amorphous phase of In-Ga-Zn-O with 1:3:6 cation stoichiometry, Ga atom (bonded to 4 O; 2.46 Å from the defect) at an O vacancy (charge +2; the missing O was bonded to 1 Ga and 3 Zn; nearest metals Zn at 2.0 Å, Zn at 2.1 Å, Zn at 2.1 Å, Ga at 2.5 Å and Zn at 3.2 Å) / HSE06 on r2SCAN geometries (remark: such values missed their lab check; a learned potential made the glass) / quadrupole coupling C_Q of ⁷¹Ga: 29.1 MHz
non-crystalline In-Ga oxide of metal composition In:Ga = 1:2, Ga atom (bonded to 5 O; 3.72 Å from the defect) at an O vacancy (charge 0; the missing O was bonded to 2 In and 2 Ga; nearest metals Ga at 1.5 Å, In at 1.8 Å, In at 2.2 Å, Ga at 2.5 Å and Ga at 3.7 Å) / DFT (r2SCAN) (remark: not checked against measurements; a learned potential made the glass; with the core hole its sign may differ) / initial-state Ga 1s binding-energy shift (relative to its element's mean in the defect-free film): -0.07 eV / initial-state Ga 1s binding-energy shift (relative to the same atom without the defect): -0.01 eV
cyclo[CCH2CHCHCHCHCH2CH] adsorbed on an Al/Cu-terminated θ-CuAl2(101) slab / rev-vdW-DF2 (remark: this method missed its lab check; the surface itself rearranges) / formation energy (against CH4(g) and H2(g)): 8.57 eV
hydroxylated monoclinic ZrO2(-111), with 4.5 bridging OH per nm², C atom (bonded to 3 H and Al; C-Al 1.97 Å) of intact adsorbed AlMe2Cl, coverage 0.75 per nm² / r2SCAN+rVV10 (remark: partly dissociated, with a bond stretched by over 18%; a bond of the surface opens) / shortest bond length C-H: 1.09 Å / longest bond length C-H: 1.10 Å / height above the adsorbate-free surface's top heavy atom: 1.9 Å